DFT results

P at the grain boundary of a Σ7 (321)[-111] symmetric tilt bicrystal of bcc Mo, substituting for Mo, 2.69 solute atoms per nm²
functional: r2SCAN meta-GGA
remark: the solute changed the boundary's structure
minimum P-Mo internuclear distance: 2.42 Å
P solute Bader net charge: -1.12 e
change in grain boundary normal expansion with respect to the clean boundary: -0.20 Å